| formula | symmetry | case | functional | remark | result |
|---|---|---|---|---|---|
| wurtzite AlN | P63mc | Zr on Al's site next to a vacancy of N, charge -1, spin 1/2, about Cs symmetry, nucleus: N with 4 Al at 1.85 to 1.94 Å, 3.71 Å from the atom with the most spin, mean of 2 alike | r2SCAN on HSE06 geometries | in a test radical the isotropic part was over 25% off the all-electron value | ¹⁴N Fermi contact hyperfine constant 2.06 MHz; ¹⁴N anisotropic hyperfine constant b (A∥ = a + 2b) 0.60 MHz |
| gallium(III) nitride | - | defect pair of a Mn dopant on a Ga site and a P dopant on a N site (MnGa–PN), charge +2, spin 1, about C3v symmetry, nucleus: N with 1 Mn at 1.80 Å and 3 Ga at 2.02 to 2.04 Å, 1.8 Å from the atom with the most spin, mean of 3 alike | r2SCAN on HSE06 geometries | in a test radical the isotropic part was over 25% off the all-electron value | ¹⁴N Fermi contact hyperfine constant -2.04 MHz; ¹⁴N anisotropic hyperfine constant b (A∥ = a + 2b) -1.68 MHz |
| β-trisilicon tetranitride | - | Rh dopant on a Si site (RhSi), charge -2, spin 3/2, about Cs symmetry, nucleus: N with 2 Si at 1.65 Å and 1 Rh at 2.07 Å, 2.07 Å from the atom with the most spin | PBEsol on HSE06 geometries | - | ¹⁴N Fermi contact hyperfine constant 11.4 MHz; ¹⁴N anisotropic hyperfine constant b (A∥ = a + 2b) 1.23 MHz; ¹⁴N NQCC -1.66 MHz; net spin within the atom's Voronoi cell 0.166 electrons |
| h-BN | P63/mmc | vacancy of B, at the measured lattice, charge 0, spin 1/2, about C2v symmetry, nucleus: N with 3 B at 1.44 to 1.45 Å, 2.38 Å from the atom with the most spin, mean of 4 alike | hybrid DFT (HSE06) | may be spin-contaminated | ¹⁴N Fermi contact hyperfine constant 12.9 MHz; ¹⁴N anisotropic hyperfine constant b (A∥ = a + 2b) 2.72 MHz; net spin within the atom's Voronoi cell 0.042 electrons; site-projected net spin of s character (PAW sphere) 0.005 electrons; l = 1 component of the spin population in the atom's PAW sphere 0.032 electrons |
| zinc-blende GaAs | F-43m | N on As's site next to O on As's site, charge 0, spin 1/2, about Cs symmetry, nucleus: N with 4 Ga at 2.03 to 2.07 Å, part of the defect, 2.07 Å from the atom with the most spin | hybrid DFT (HSE06) | this charge is never the stable one | ¹⁴N Fermi contact hyperfine constant 35.9 MHz; ¹⁴N anisotropic hyperfine constant b (A∥ = a + 2b) 3.74 MHz; ¹⁴N NQCC -0.38 MHz; η_EFG 0.10; net spin within the atom's Voronoi cell 0.087 electrons; site-projected net spin of s character (PAW sphere) 0.012 electrons |
| monoclinic zirconium oxide | - | defect pair of a N dopant on an O site and a Sr dopant on a Zr site (NO–SrZr), charge +2, spin 1/2, on the O site with 3 Zr at a mean 2.09 Å, about C1 symmetry, nucleus: N with 2 O at 1.34 to 1.36 Å and 2 Zr at 2.41 to 2.63 Å, part of the defect and with the most spin | r2SCAN on HSE06 geometries | in a test radical the isotropic part was over 25% off the all-electron value | ¹⁴N Fermi contact hyperfine constant 56.2 MHz; ¹⁴N anisotropic hyperfine constant b (A∥ = a + 2b) 39.9 MHz |
| indium gallium zinc oxide | P2/m, No. 10 | defect pair of a N dopant on an O site and a N dopant on an O site (NO–NO), Ga and Zn ordered in rows, charge -1, spin 1/2, on the O site with 2 Ga and 2 Zn at a mean 2.03 Å and the O site with 2 Ga and 2 Zn at a mean 2.03 Å, about C1 symmetry, nucleus: N with 2 Ga at 1.91 to 1.94 Å and 1 Zn at 1.98 Å, part of the defect and with the most spin | PBEsol on HSE06 geometries | - | ¹⁴N Fermi contact hyperfine constant 22.3 MHz; ¹⁴N anisotropic hyperfine constant b (A∥ = a + 2b) 32.1 MHz; ¹⁴N NQCC 3.37 MHz; net spin within the atom's Voronoi cell 0.694 electrons |